According to r²SCAN, Ge5 Si3 (space group Cm) ((001) in-plane biaxial strain of +1.5%) has a longest Si–neighbour distance in the first coordination sphere of 2.444 angstrom and a relative change in the (001) interplanar spacing of -0.835 %.
According to LDA, Ru5 Si3 (space group Pbam) (uniaxial strain ε = +2.4% along [001]) has a longest Si–neighbour distance in the first coordination sphere of 3.043 angstrom and a ⟨ε⊥⟩ of -0.815 %.
At the GGA-PBEsol level, GeSi2O6 (space group C2) (-1.2% uniaxial strain along [001]) shows a longest Si–neighbour distance in the first coordination sphere of 1.631 angstrom and a ⟨ε⊥⟩ of 0.273 %.
At the GGA-PBEsol level, Co2 Ge1 Si1 (space group P2₁) ((001) in-plane biaxial strain of +0.5%) shows a longest Si–neighbour distance in the first coordination sphere of 2.814 angstrom and a relative change in the (001) interplanar spacing of -0.437 %.
According to GGA-PBEsol, Au1 Ge3 La2 Si3 (space group Amm2) (1 GPa) has a longest Si–neighbour distance in the first coordination sphere of 2.431 angstrom and a (V − V0)/V0 of -1.151 %.
At the GGA-PBEsol level, Si4 Ti3 Zr1 (space group Pm) ((001) in-plane biaxial strain of +1.5%) shows a longest Si–neighbour distance in the first coordination sphere of 2.846 angstrom and a relative change in the (001) interplanar spacing of -1.257 %.
According to GGA-PBEsol, β-Lu₂Si₂O₇ ((010) in-plane biaxial strain of +2%) has a longest Si–neighbour distance in the first coordination sphere of 1.652 angstrom and a relative change in the (010) interplanar spacing of -2.064 %.
According to GGA-PBE, CrB-type YSi (space group Cmcm) (-2.4% biaxial strain in the (100) plane) has a longest Si–neighbour distance in the first coordination sphere of 2.454 angstrom and a relative change in the (100) interplanar spacing of 1.594 %.
According to GGA-PBE, C5 Ge1 Si4 (space group Cm) (12 GPa) has a longest Si–neighbour distance in the first coordination sphere of 1.878 angstrom and a (V − V0)/V0 of -5.098 %.
At the r²SCAN level, coesite (SiO2) (space group C2/c) (+2.25% biaxial strain in the (001) plane) shows a longest Si–neighbour distance in the first coordination sphere of 1.631 angstrom and a relative change in the (001) interplanar spacing of -1.213 %.
At the GGA-PBE level, Pt1 Si4 Ti3 (space group Pm) (uniaxial strain ε = +1.5% along [010]) shows a longest Si–neighbour distance in the first coordination sphere of 2.802 angstrom and a ⟨ε⊥⟩ of -0.585 %.
According to GGA-PBEsol, SnSi7Ge8 (space group Pm) (-1% biaxial strain in the (100) plane) has a longest Si–neighbour distance in the first coordination sphere of 2.431 angstrom and a relative change in the (100) interplanar spacing of 0.645 %.